With PBE, we obtain for a nanosheet of rhombohedral AsBiSeTe2 in R3m, #160 (layer count 2) a calculated band gap Eg of 0.42 eV.
Calculations on a (11-20) slab of rhombohedral BrMg2P in R3m, #160 (film thickness 12.7 Å) with HSE06@PBE yield a calculated band gap Eg of 1.73 eV.
With PBE+D3(BJ), we obtain for a nanosheet of rhombohedral AsHg2I in R3m, #160 (layer count 2) a calculated band gap Eg of 0.00 eV.
With PBE+D3(BJ), we obtain for monoclinic Bi2SSb2Se3Te2 in Pm, #6 a calculated band gap Eg of 0.23 eV.
With RPBE, we obtain for the (11-20) surface of Mg2HgZn2Te5 in R3m (6.8 Å film) a calculated band gap Eg of 1.88 eV.
Calculations on trigonal Al2AsGaP2 in P3m1, #156 with optB88-vdW yield a calculated band gap Eg of 1.58 eV.
Calculations on a (11-20) slab of hexagonal InTi in P-6m2, #187 (film thickness 9.3 Å) with PBE yield a calculated band gap Eg of 0.00 eV.
With AM05, we obtain for hexagonal MoN in P6_3/mmc, #194 a calculated band gap Eg of 0.00 eV. Experiment gives MoN (hexagonal, ordered, P63mc) a band gap of 0 eV (a metal, no gap).